Calculated properties

crystal  symmetry  system  theory  remark  result
ZrC  Fm-3m  Ni on Zr's site, rich limits set by the pure elements or spontaneous vacancies, ignoring other compounds  RPBE on r2SCAN geometries  not checked against measurements  solution energy (Zr-rich, Ni from bulk Ni) 4.79 eV; solution energy (C-rich, Ni from bulk Ni) 3.91 eV
amorphous In2O3  -  In atom (bonded to 6 O at 2.14 to 2.29 Å), defect-free, quenched sample 6  r2SCAN with semicore states  such values missed their lab check, which had only other elements; a learned potential made the glass  quadrupole coupling C_Q of ¹¹⁵In 141 MHz
Nb  -  migration of the Sn_Nb–V_Nb pair, path: the lowest for long-range travel  GGA-PBEsol  this method makes the host too soft in shear; a rival form or path lies close; an unconfirmed saddle; this method missed its lab check  migration barrier at a hydrostatic volume change of -1.5% 0.791 eV; migration barrier at a hydrostatic volume change of +1.5% 0.774 eV; migration barrier at -2% biaxial strain in the (110) plane in the most favourable orientation 0.742 eV; migration barrier at +2% biaxial strain in the (110) plane in the most favourable orientation 0.708 eV; migration barrier at -1% strain under uniaxial stress along [100] in the most favourable orientation 0.765 eV; migration barrier at +1% strain under uniaxial stress along [100] in the most favourable orientation 0.749 eV
a parallel bilayer of GaS in AbbA AbbA stacking  -  under a vertical pressure of 8 GPa, sites lettered from the bottom, anions in capitals  optB86b-vdW  not checked against measurements  energy (enthalpy) relative to AbbA BccB stacking 399.64 meV per unit cell; interlayer spacing between the facing atomic planes 3.114 Å
amorphous SiO2 containing 1.4 free OH per nm²  -  ligand transfer O* + PF5 → O-PF4* + F*, which hands F to a top Si atom (originally bonded to 4 O), A = 1.45 nm² per surface cell  HSE06-D3(BJ)//r2SCAN+rVV10  not checked against measurements; one patch of a glass that a learned potential made; the site is in a strained three-membered ring; the surface is metastable, as it has a lower form  activation barrier (from the adsorbed state) 0.43 eV; transition-state energy (relative to the separated reactants) -0.10 eV; overall barrier (largest rise from any state to a later one) 0.43 eV
clean InP(001)-2×4 with mixed dimers  -  reaction As(CH3)3(g) → As(CH3)2* + CH3* (dissociative adsorption; As(CH3)2 goes to the P atom and CH3 to the In atom) at the two atoms of one dimer (bare In and bare P), 2.77 nm² cell  transition-state theory on HSE06-D3(BJ)//r2SCAN+rVV10  r2SCAN+rVV10 missed its lab check on barriers  log10 of the rate of crossing the barrier in s⁻¹ (from the gas at 1 Torr, per free site, 400 °C) -5.3; log10 of the rate of crossing the barrier in s⁻¹ (from the gas at 1 Torr, per free site, 550 °C) -3.9; log10 of the rate of crossing the barrier in s⁻¹ (from the gas at 1 Torr, per free site, 700 °C) -2.9; log10 of the rate constant of crossing the barrier in s⁻¹ (from the adsorbed state, 400 °C) -1.5; log10 of the rate constant of crossing the barrier in s⁻¹ (from the adsorbed state, 550 °C) 1.1; log10 of the rate constant of crossing the barrier in s⁻¹ (from the adsorbed state, 700 °C) 2.9
HfO2 (Pbcn, SG 60) with europium at 6.25% of cation sites, charge neutrality being kept by oxygen vacancies at 1.56% of oxygen sites  -  cell and ions relaxed to zero stress, single Hf30Eu2O63 SQS cell  r2SCAN+rVV10  -  mean Bader charge of Eu 2.22 e; mean Bader charge of Hf 2.73 e; mean Bader charge of O -1.37 e
thermal ALD of RuAl on Al/Ru-terminated RuAl(110) from RuCl4, then Al(C2H5)3  -  doses: 10 Pa for 2 s then 100 Pa for 10 s, with 5 s purges  a mean-field microkinetic model on r2SCAN+rVV10//rev-vdW-DF2 (worse than guessing on published processes)  this model missed its lab check; growth from the precursor alone may be false; the precursor may be bound too weakly, as this method favours another spin; the slab's lower magnetic state isn't used; the cycles deposit an excess of the co-reactant's metal, off the film's composition, with solid C favoured; the amount may depend on the film's assumed reach; the co-reactant alone keeps depositing its own metal; the outcome rests on a by-product's vapour pressure, which is very unsure  net Al growth per cycle (400 °C) 97 atoms/nm²; net Ru growth per cycle (400 °C) 24 atoms/nm²
ZnInGaO4  R3m, rhombohedral  point defect B_i, modeled as ordered, 1 x 10^20 defects per cm^3 of charge +3, ignoring phonon scattering by free carriers, mean over all directions  PBEsol (partly with r2SCAN force constants) + T-matrix and Boltzmann transport  the same calculation in r2SCAN missed its lab check on dopants that give free carriers; the defect's scattering is probably a little low; the real, disordered material conducts heat much less well  lattice thermal conductivity at 300 K (free paths limited by boundaries to 20 nm) 3.96 W/(m K); lattice thermal conductivity at 300 K (free paths limited by boundaries to 100 nm) 5.72 W/(m K); lattice thermal conductivity at 300 K (free paths limited by boundaries to 1000 nm) 8.44 W/(m K)
a-InZnO (In:Zn = 1:1)  -  O atom (neighbours In at 2.11 Å (which has 5 O), In at 2.12 Å (6 O), In at 2.15 Å (4 O); 2.46 Å from the defect) at interstitial H (charge -1; as H on metal; nearest metals In at 1.9 Å, In at 2.0 Å, In at 2.6 Å, In at 3.2 Å and In at 3.5 Å)  LAK ΔSCF on r2SCAN geometries  not checked against measurements; a learned potential made the glass; usually not the lowest form at this charge; without the cell's charged background, about 0.2 eV higher per unit of positive charge  core-level O 1s binding-energy shift (relative to its element's mean in the defect-free film) -0.41 eV
a-InZnO (In:Zn = 2:1)  -  O atom (bonded to 3 In and 1 Zn; 2.85 Å from the defect) at interstitial H (charge -1; as a hydroxyl; nearest metals In at 2.4 Å, In at 2.5 Å, Zn at 2.6 Å, In at 2.7 Å and In at 2.8 Å)  r²SCAN  such values missed their lab check; a learned potential made the glass; it may ionize in a larger cell; metals trap two of the electrons, and in HSE06 such forms are almost never as stable as charge +1; includes a lasting rearrangement of the glass  quadrupole coupling C_Q of ¹⁷O -2.62 MHz; field-gradient asymmetry η 0.25
the gas-phase protolysis SiH(CH3)2(OH) + H2O → SiH(CH3)(OH)2 + CH4  -  -  PBE0-D3(BJ)//ωB97X-D3(BJ)  the same calculation in ωB97M-V missed its lab check on activation energies  activation enthalpy at 298 K (from separated reactants, singlet path) 153.1 kJ/mol
bare Si0.5Ge0.5(100), with buckled dimers (p(2×2))  -  I atom (bonded to Si) of intact adsorbed SiH2I2, coverage 0.82 per nm²  PBEsol ΔSCF on r2SCAN+rVV10 geometries  its lab check passed, but had no case like this; one random arrangement of the alloy; at best metastable, as a reacted form is lower; less sure, as electrons probably drifted into a level that the hole pulls down  core-level I 3d5/2 binding energy (from the vacuum level of the adsorbate-free surface, calibrated to one measured line) 625.56 eV
O vacancy in the interfacial region of orthorhombic HfO2(100) on amorphous Al2O3  -  1.3 Å into the amorphous Al2O3 from interface 1, at a site bonded to 3 Al, Fermi level at the VBM of orthorhombic HfO2, against O2 molecules  HSE  one site in one model; includes a wider rearrangement of the stack; not converged with the cell's size; a lower structure may be missing; not checked against measurements  formation energy (charge +2) -1.41 eV
HfC  Fm-3m, cubic  Si interstitial migration  PBEsol on r2SCAN geometries  not checked against measurements  migration barrier (in all three dimensions) 2.35 eV; solution energy at the highest saddle (against bulk Si) 7.92 eV
aqueous conversion of [Ta(C9H6NO)(OH)4] (distorted octahedral, singlet, ligand bound by 1 phenolic O and 1 ring N) to [Ta(C9H7NO)(OH)5] (octahedral, singlet, ligand bound by 1 phenolic O, protonated at ring N)  -  balanced by liquid water; ligand, in any protonation state: 8-hydroxyquinolinate  r2SCAN-D4/SMD//B3LYP-D4 with no outer waters  not checked against measurements  standard Gibbs energy change at 25 °C 21.4 kJ/mol
a-InZnO (In:Zn = 5:1)  -  O atom (bonded to 3 In and 1 Zn; to 4 In and 1 Zn without the defect; 3.60 Å from the defect) at an O vacancy (charge 0; the missing O was bonded to 2 In and 1 Zn; nearest metals In at 1.2 Å, In at 2.1 Å, Zn at 2.2 Å, Zn at 3.1 Å and In at 3.4 Å)  HSE06 on r2SCAN geometries  such values missed their lab check; a learned potential made the glass  quadrupole coupling C_Q of ¹⁷O -2.71 MHz
V-doped 4H-SiC (P6₃mc, 1.56% of Si sites substituted, 7.6×10²⁰ cm⁻³)  -  neutral dopants periodically arranged on quasi-cubic sites (4 C neighbors, C_s symmetry), undoped lattice constants from r2SCAN, SOC omitted  LAK on r2SCAN geometries  not checked against measurements; another form is close in energy, and other methods may prefer it  calculated mean energy of the lowest majority-spin V d level in the gap (above the valence band edge) 1.09 eV; calculated bottom of the lowest majority-spin V d level in the gap (above the valence band edge) 1.06 eV; calculated top of the lowest majority-spin V d level in the gap (above the valence band edge) 1.12 eV; filling of the lowest majority-spin V d level in the gap 100 %; share on V of the lowest majority-spin V d level in the gap 82 %
gas-phase ligand exchange between SiHCl3 and In(CH3)3 to form SiHCl2CH3 and In(CH3)2Cl  -  -  transition-state theory with Eckart tunneling on ωB97M-V//ωB97X-D3(BJ)  not checked against measurements  log10 of the rate constant in cm³ molecule⁻¹ s⁻¹ (100 °C, high-pressure limit) -27.0; log10 of the rate constant in cm³ molecule⁻¹ s⁻¹ (200 °C, high-pressure limit) -24.6; log10 of the rate constant in cm³ molecule⁻¹ s⁻¹ (300 °C, high-pressure limit) -23.0; log10 of the rate constant in cm³ molecule⁻¹ s⁻¹ (400 °C, high-pressure limit) -21.9
hydrogen interstitial in a-SnO2  -  156-atom supercell, sample 2, E_F at the CBM, referenced to ½H2  DD-PBE0  a learned potential made the glass; the activation energy is too high, to judge by measurements on In-Ga-Zn oxides  lowest formation energy plus long-range migration barrier (charge +1) 0.00 eV
(2×1) Si(100) with one hydrogen atom chemisorbed on each atom of the surface dimers  -  etch step F2(g) → F (on the site's neighbour Si) + F (on the site's neighbour Si), with the surface's Si-Si and As-Si parted (the first reaction of F2 near the Si-Si back bond of (*Si)2(*SiH)SiH; doped with As; As in place of a subsurface Si, two bonds from the site), 1.18 nm² slab model  r2SCAN+rVV10  not checked against measurements; a state is metallic, and so sensitive to the k-mesh; for very heavy doping, and the dopant's effect is uncertain by about 0.1 eV  reaction energy (from the separated reactants to the product) -7.09 eV
amorphous multicomponent oxide with In, Ga and Zn cations in a mole ratio of 1:3:2  -  O atom (neighbours Ga at 1.91 Å (which has 4 O), Ga at 1.94 Å (5 O), Zn at 2.01 Å (4 O)), non-defective cell, melt-quench realization 8, spectrum broadened by 1 eV, photon energies calibrated using the experimental ZnO peak  r2SCAN with a full core hole  not checked against measurements; a learned potential made the glass  peak cross-section of the O K-edge absorption (1st of 4 peaks) 1.12 Mb; peak cross-section of the O K-edge absorption (2nd of 4 peaks) 0.87 Mb; peak cross-section of the O K-edge absorption (3rd of 4 peaks) 0.69 Mb; peak cross-section of the O K-edge absorption (4th of 4 peaks) 0.33 Mb
a-InZnO (In:Zn = 1:2)  -  In atom (with a share of the trapped electrons; neighbours O at 2.14, 2.15, 2.19 and 2.43 Å; nearest metal Zn at 2.61 Å; 1.64 Å from the defect) at an O vacancy (charge 0; the missing O was bonded to 1 In and 3 Zn; nearest metals Zn at 1.6 Å, In at 1.6 Å, Zn at 2.2 Å, Zn at 2.8 Å and In at 3.3 Å)  HSE06 ΔSCF on r2SCAN geometries  not checked against measurements; a learned potential made the glass; it may ionize in a larger cell  core-level In 3d binding-energy shift (relative to its element's mean in the defect-free film) -0.46 eV
HfZrO4  Pc  Ta on Hf's site, net spin 0 μB at charge -3 and 1 μB at charge -4  DD-r2SCAN  such values missed their lab check  relaxation energy (charge -3, from the geometry of charge -4) 1.23 eV; Huang Rhys factor (charge -3, from the geometry of charge -4) 58; effective phonon energy (charge -3, along the -3/-4 configuration coordinate) 17 meV; effective phonon energy (charge -4, along the -3/-4 configuration coordinate) 14 meV
transition state of the gas-phase protolysis Nb(N(CH3)2)5 + CH3OH → Nb(N(CH3)2)4(CH3O) + HN(CH3)2  -  reaction path with spin multiplicity 1  ωB97X-D3(BJ)  -  Nb-N distance (breaking bond) 2.24 Å; Nb-N Mayer bond order (breaking bond) 0.56; H-O distance (breaking bond) 1.12 Å; H-O Mayer bond order (breaking bond) 0.62; Nb-O distance (forming bond) 2.32 Å; Nb-O Mayer bond order (forming bond) 0.43
Ge(110), with one H on each top Ge atom, after replacing 4.4 H per nm² by Cl  -  reaction H(surface) + HCl(g) → Cl(surface) + H2(g), 1.36 nm² cell  HSE06//r2SCAN+rVV10  r2SCAN+rVV10 missed its lab check on metals  mean reaction energy (from zero up to this coverage) -0.45 eV; mean reaction energy (from 2.2 per nm² up to this coverage) -0.41 eV
(111)-oriented copper with 4.6 × 10¹⁴ oxygen atoms/cm² added to its bare surface  -  recoil ejection of O from the surface, topmost O, bonded to 3 Cu atoms of the slab, initial velocity along the outward normal, 0.66 nm² supercell, T = 0 K  PBEsol on r2SCAN geometries  the same calculation in r2SCAN missed its lab check on differences between elements' cohesive energies  frozen-atom removal energy (to take neutral O far away with every atom frozen) 5.33 eV
gas-phase oxidative addition Rh(EtCp)(CO) + HF → RhH(EtCp)F(CO)  -  -  PW6B95-D3(BJ)//ωB97X-D3(BJ)  the same calculation in ωB97M-V missed its lab check on activation energies  activation enthalpy at 298 K (from separated reactants, singlet path) 13.2 kJ/mol
Pt2Al3  P-3m1, trigonal  isolated [10-10] wire in vacuum, 0.44 nm in diameter,, 7-atom Al4Pt3 repeat unit, axial transport at 300 K  RPBE on rescaled r2SCAN geometries  not checked against measurements; partly reconstructed from the ideal cut; gapped, so only thermal carriers conduct and the value is very unsure  ballistic conductance 0.0440 G₀; ballistic conductance per cross-sectional area 0.0217 ×10¹⁵ S/m²; ratio to the bulk's ballistic conductance per area 0.0456; ratio to the bulk's conductivity (at the same constant relaxation time) 0.0200
amorphous multicomponent oxide with In, Ga and Zn cations in a mole ratio of 1:4:1  -  In atom (bonded to 5 O and 1 H; to 6 O without the defect; 2.17 Å from the defect) at an O vacancy holding two H (charge 0; as two H on metals; the missing O was bonded to 1 In, 1 Ga and 2 Zn; nearest metals Zn at 1.9 Å, Zn at 2.0 Å, In at 2.2 Å, Ga at 2.3 Å and Ga at 3.6 Å)  r²SCAN  not checked against measurements; a learned potential made the glass; includes a lasting rearrangement of the glass; with the core hole its sign may differ  initial-state In 1s binding-energy shift (relative to its element's mean in the defect-free film) 0.36 eV; initial-state In 1s binding-energy shift (relative to the same atom without the defect) 0.22 eV
wurtzite Al0.75Sc0.25N with Ca on 2.08% of the cation sites and O on 2.08% of the anion sites  -  stress-free, one quasi-random Al35Sc12CaN47O cell, lowest unconstrained path found for polarization reversal in 48 formula units  LDA  not checked against measurements  switching barrier 75.6 meV per formula unit
Pt  Fm-3m, cubic  close-packed step with a triangular microfacet (type B) between (111) terraces, no reconstruction, monolayer-high, from the (221) vicinal surface with 8.0 Å wide terraces  RPBE on rescaled PBEsol geometries  the same calculation in r2SCAN+rVV10 missed its lab check  step formation energy per period 229 meV; step formation energy per length 81.1 meV/Å